| Formula | Symmetry | System | Method | Remark | Result |
|---|---|---|---|---|---|
| rhombohedral Si₇C₄Ge₃ | R3m, rhombohedral | at 1 GPa | rev-vdW-DF2 | - | density of electronic states g(E) within roughly 0.4 eV on either side of the Fermi level 0.248 states/eV per atom |
| trigonal Cu₂SSe | P3m1, trigonal | +1.5% biaxial strain in the (0001) plane | DFT-LDA | - | density of electronic states g(E) within roughly 0.4 eV on either side of the Fermi level 0.317 states/eV per atom; energy relative to the unstrained structure 4.528 meV atom⁻¹; mean biaxial stress (tension positive) 2.976 GPa |
| orthorhombic Fe₃PtNi₈ | Pmmm, orthorhombic | -3% biaxial strain in the (001) plane | GGA-PBEsol | - | density of electronic states g(E) within roughly 0.4 eV on either side of the Fermi level 0.917 states/eV per atom; spin polarization around the Fermi energy -54.41 %; maximum site-projected spin moment 2.833 Bohr magnetons; energy relative to the unstrained structure 20.18 meV atom⁻¹; mean biaxial stress (tension positive) -10.45 GPa |
| hexagonal HfCu₃ | P6₃/mmc, hexagonal | - | r²SCAN | - | density of electronic states g(E) within roughly 0.4 eV on either side of the Fermi level 0.752 states/eV per atom |
| monoclinic TaWS₄ | Cm, monoclinic | +3.6% uniaxial strain along [100], other dimensions held | r²SCAN | doubtful: the average over energy may be far from the value at the Fermi level itself, and can even change the other way | density of electronic states g(E) within roughly 0.4 eV on either side of the Fermi level 0.282 states/eV per atom |
| tetragonal W₃P | I4̄2m, tetragonal | - | GGA-PBE | - | density of electronic states g(E) within roughly 0.4 eV on either side of the Fermi level 0.594 states/eV per atom |
| Si2CGe | Cm | +1.2% uniaxial strain along [100] | DFT-LDA | - | density of electronic states g(E) within roughly 0.4 eV on either side of the Fermi level 0.145 states/eV per atom; energy relative to the unstrained structure 1.491 meV atom⁻¹; uniaxial stress (+ tensile, − compressive) 2.602 GPa |
| TiMoCN | Cm | -3.6% biaxial strain in the (001) plane | GGA-PBEsol | - | density of electronic states g(E) within roughly 0.4 eV on either side of the Fermi level 0.346 states/eV per atom; energy relative to the unstrained structure 52.68 meV atom⁻¹; mean biaxial stress (tension positive) -22.91 GPa |
| SnSi4C | Cm | -0.75% biaxial strain in the (010) plane | GGA-PBEsol | doubtful | density of electronic states g(E) within roughly 0.4 eV on either side of the Fermi level 0.115 states/eV per atom |
| tetragonal Mo₉PtTiCu | P4mm, tetragonal | - | PW91 | - | density of electronic states g(E) within roughly 0.4 eV on either side of the Fermi level 0.828 states/eV per atom |
| monoclinic Co₃NiSi₄ | P2₁, monoclinic | +4.5% biaxial strain in the (100) plane | GGA-PBE | doubtful: the average over energy may be far from the value at the Fermi level itself, and can even change the other way | density of electronic states g(E) within roughly 0.4 eV on either side of the Fermi level 0.407 states/eV per atom |
| ZrNb5CN5 | P4mm | +1.6% uniaxial strain along [001] | r²SCAN | - | density of electronic states g(E) within roughly 0.4 eV on either side of the Fermi level 0.421 states/eV per atom |